Computed values

compound & space group & functional & density ρ [g/cm3] & mean distance to the closest neighbouring atom [angstrom] & lattice parameter a [angstrom] & avg. NN distance at the Mo site (6 neighbors) [angstrom] \\
\hline
Mo$_4$NiGaS$_8$ & No. 216 & PBEsol & 5.396 & 2.222 & 9.817 & 2.454 \\